Calculated properties

Calculations on the trigonal potassium hexafluoroplatinate (10-10) surface (space group P-3m1, trigonal) (20.4 Å thick layer) with r²SCAN yield a valence band maximum below the vacuum level of 6.28 eV.

With PBE+D3, we obtain for the (001) surface of BeO (space group P42/mnm) (9.4 Å film) a valence band maximum below the vacuum level of 6.94 eV.

Calculations on the aluminium nitride (10-10) surface (16.3 Å thick layer) with GGA-PBE yield a valence band maximum below the vacuum level of 5.63 eV. When AlN (P63mc) is measured, the ionisation energy is 9.5 eV (air-exposed epitaxial film, unchanged after sputter and anneal, synchrotron ARUPS).

Calculations on a sheet of Bi2InSbTe6 with r²SCAN (remark: doubtful) yield a valence band maximum below the vacuum level of 5.53 eV.

Calculations on the β-YDS (110) surface (16.3 Å thick layer) with GGA-PBE yield a valence band maximum below the vacuum level of 6.31 eV.

With MS2, we obtain for the tetragonal Li4PH (001) surface (space group I41/a, tetragonal) (6.0 Å thick layer) a valence band maximum below the vacuum level of 3.45 eV.

With r²SCAN, we obtain for the monoclinic Cu3In2ScO6 (010) surface (space group C2/m, monoclinic) (9.8 Å thick layer) a valence band maximum below the vacuum level of 4.36 eV.

Calculations on a neutral Te vacancy (next to 2 Bi and 1 Sb) in a sheet of Bi2Sb2SeTe5 (20-atom cell) with LDA (remark: doubtful) yield a valence band maximum below the vacuum level of 4.96 eV.

Calculations on a (110) film of InN (about 11 Å thick, with B for the outermost In) with MS2 yield a valence band maximum below the vacuum level of 6.12 eV.

With GGA-PBE, we obtain for the rhombohedral Al2Ga2P3As (11-20) surface (space group R3m, rhombohedral) (3.9 Å thick layer) a valence band maximum below the vacuum level of 5.72 eV.

Calculations on the tetragonal silver pertechnetate (001) surface (space group I41/a, tetragonal) (5.5 Å thick layer) with LDA yield a valence band maximum below the vacuum level of 7.03 eV.

Calculations on the (11-20) surface of CuGaSTe (space group R3m) (6.0 Å film) with PBE+D3(BJ) yield a valence band maximum below the vacuum level of 4.89 eV.